First-principles data

Calculations on (1-ethyl-1,4-cyclohexadiene)(ethylbenzene)ruthenium adsorbed on a full inhibitor layer of bis(dimethylamino)dimethylsilane (bound by SiMe2(NMe2)2 → SiC4H12N* + C2H6N*; 1.1 per nm²), less one molecule per cell, on bare (100) face of TiN (slab cell with a surface area of 1.78 nm²) with optB88-vdW//r²SCAN+rVV10 (remark: not checked against measurements) yield a molecular adsorption energy (negative if bound) of -1.34 eV.

With harmonic transition-state theory on r²SCAN+rVV10//rev-vdW-DF2, we obtain for the bond scission of adsorbed CHCHCHC that gives CCHCHC* and H* on ruthenium (10-11) (remark: the same calculation in rev-vdW-DF2 missed its lab check on barriers) a log10 of the forward rate constant in s⁻¹ (200 °C) of 9.3, a log10 of the forward rate constant in s⁻¹ (300 °C) of 10.1, a log10 of the forward rate constant in s⁻¹ (400 °C) of 10.6 and a log10 of the backward rate constant in s⁻¹ (300 °C, per site at unit coverages) of 4.7.

Calculations on Pd on C's site in C (space group Fd-3m) (charge +2, no free-carrier scattering, 1e20 defects/cm³) with r²SCAN + T-matrix and Boltzmann transport (remark: this method missed its lab check on dopants that give free carriers) yield a lattice thermal conductivity at 300 K (with only the defect's mass change) of 539 W/(m K) and a lattice thermal conductivity at 300 K (with only the defect's force-constant change) of 877 W/(m K).

With r²SCAN, we obtain for an O atom (of a hydroxyl; neighbours Zn at 2.05 Å (which has 4 O), In at 2.21 Å (6 O), Zn at 2.25 Å (5 O); H at 0.989 Å; 0.99 Å from the defect) at interstitial H (charge -1; as a hydroxyl; nearest metals Zn at 2.0 Å, Zn at 2.2 Å, Zn at 2.6 Å, In at 2.6 Å and Zn at 2.7 Å) in amorphous In-Zn oxide (In:Zn = 1:3) (remark: not checked against measurements; a learned potential made the glass; it may ionize in a larger cell; metals trap two of the electrons, and in HSE06 such forms are almost never as stable as charge +1; without the cell's charged background, about 0.2 eV higher per unit of positive charge; with the core hole its sign may differ) an initial-state O 1s binding-energy shift (relative to its element's mean in the defect-free film) of 0.45 eV and an initial-state O 1s binding-energy shift (relative to the same atom without the defect) of 0.46 eV.

With scalar-relativistic r²SCAN, we obtain for a neutral Ge atom interacting with a neutral Kr atom in vacuum (lowest state found, E(AB) − E(A) − E(B)) (remark: not checked against measurements) an interaction energy (1.2 Å apart) of 62.61 eV, an interaction energy (1.3 Å apart) of 42.53 eV, an interaction energy (1.4 Å apart) of 28.91 eV, an interaction energy (1.5 Å apart) of 19.65 eV, an interaction energy (1.6 Å apart) of 13.35 eV and an interaction energy (1.8 Å apart) of 6.130 eV.

With ωB97M-V//ωB97X-D3(BJ), we obtain for the gas-phase dissociation Ga(OEt)2⁺ → Ga(OEt) + OEt⁺ (rearranged) (remark: not checked against measurements) a dissociation energy at 0 K of 0.70 eV.

With ωB97M-V without VV10//ωB97X-D3(BJ), we obtain for gaseous SbO2(OH) (name: hydroxodioxoantimony) a dipole moment of 2.24 D.

Calculations on a neutral Rb atom interacting with a neutral Xe atom in vacuum (lowest state found, E(AB) − E(A) − E(B)) with scalar-relativistic r²SCAN (remark: not checked against measurements) yield an interaction energy (1.3 Å apart) of 95.66 eV, an interaction energy (1.4 Å apart) of 70.19 eV, an interaction energy (1.5 Å apart) of 52.18 eV, an interaction energy (1.6 Å apart) of 38.90 eV, an interaction energy (1.8 Å apart) of 21.70 eV and an interaction energy (2 Å apart) of 12.13 eV.